| Compound | Space group | Case | Method | Remark | Result |
|---|---|---|---|---|---|
| ZrTeHI | R3m | - | BEEF-vdW | without LO-TO splitting | top zone-centre optical mode 887 cm-1 |
| CaPbZr2O6 | Imm2, orthorhombic | - | DFT (LDA) | - | average volume per atom 13.2 Å³/atom |
| LaScPt2Zn | I-4m2, tetragonal | - | SevenNet-0 (machine-learned potential) | - | C44 21.59 GPa; VRH Poisson's ratio 0.418; vL (polycrystal) 3.500 km/s; polycrystalline transverse sound velocity 1.313 km/s; Debye temperature derived from elastic moduli 160.8 K |
| La2PtNiN | P4/mmm | - | PET-OMat-S (machine-learned potential) | - | C44 19.64 GPa; VRH Poisson's ratio 0.368; vL (polycrystal) 3.988 km/s; polycrystalline transverse sound velocity 1.821 km/s; Debye temperature derived from elastic moduli 225.8 K |
| CdGa3 | P4/mmm, tetragonal | - | PET-OMAD-S (machine-learned potential) | without LO-TO splitting | top zone-centre optical mode 141 cm-1 |
| Ba2LaTaO6 | C2/m, monoclinic | - | evGW0@r2SCAN | - | theoretical electronic band gap 5.40 eV |
| SrAuZn2Ga | Imm2 | - | DFT (LDA) | - | average volume per atom 19.5 Å³/atom |
| As4Se3SBr4 | Cm | - | HSE06+D3 | - | theoretical density 4.446 g/cm^3; mean nearest-neighbour (NN) spacing 2.473 Å; lattice parameter along the a axis 12.78 Å; b lattice parameter 7.618 Å; c lattice constant 9.294 Å; interaxial angle β in the conventional cell 132.8 degrees |
| Ti3IrRhIn3 | P-6, hexagonal | - | DFT-PBEsol | doubtful | electrical resistivity at 300 K 65.2 uOhm cm |
| Mg2HgZn2O5 | R3m, rhombohedral | - | DFT-HSE06 | - | theoretical electronic band gap 1.25 eV |
| SrLaNi4 | F-43m, cubic | - | r2SCAN+rVV10 | - | average volume per atom 16.1 Å³/atom |
| In5N4P | R3m, rhombohedral | pressurized to 10 GPa | SevenNet-l3i5 (machine-learned potential) | without LO-TO splitting | top zone-centre optical mode 584 cm-1 |
| Li5VO5 | C2/m, monoclinic | - | DFT-PBEsol | - | average volume per atom 8.7 Å³/atom |
| AgHBrI | Pm | - | DFT (LDA) | - | average high-frequency dielectric constant 4.675; polarization-averaged long-wavelength refractive index 2.162 |
| MoTi2SiC4 | P3m1, trigonal | - | PET-OMat-S (machine-learned potential) | without LO-TO splitting | top zone-centre optical mode 761 cm-1 |
| WMo3S8 | P-6m2, hexagonal | - | rVV10 | - | C13 12.96 GPa; C33 56.85 GPa; C44 13.91 GPa; VRH Poisson's ratio 0.240 |